First-principles data

With HSE, we obtain for Mg4RbSb3 in R-3m, rhombohedral a calculated widest DOS gap near the Fermi level E_F of 1.190 eV and a calculated gap between the highest occupied and lowest unoccupied levels of 1.190 eV.
With mTASK, we obtain for a sheet of Mg2Al2Se5 in P-3m1 (2 layers) an ionization potential (IP) of 5.13 eV.
Calculations on MgCoAs in Pnma with PET-OMat-S (machine-learned potential) yield a frequency of the lowest Γ-point optical mode (negative values denote imaginary frequencies) of 85.48 cm-1.
Calculations on PtSc6Se5 in C2/m, monoclinic with r²SCAN yield a lattice parameter along the a axis of 6.741 Å, a cell parameter along the b axis of 11.67 Å and a length of lattice vector c of 6.734 Å.
Calculations on the point defect Ta(Zr) (12-fold site) in Sb2SiZr6 in P31m, trigonal (1 in 18) with r²SCAN yield a ΔE_sub of 0.97 eV.
With r²SCAN, we obtain for ZrTaC2 in P4/nmm a V/N of 12.0 Å³/atom.
With r2SCAN+D3(BJ)-ATM, we obtain for the point defect Bi(As) in AsLa2Pt3 in Fmmm, orthorhombic (1 in 6) a ΔE_sub of 1.57 eV.
With GGA-PBEsol, we obtain for the (001) surface of CaLaSi2 in Cmcm (16.4 Å film) a density of states N(E) averaged over approximately E_F ± 0.2 eV of 0.548 states/eV per atom.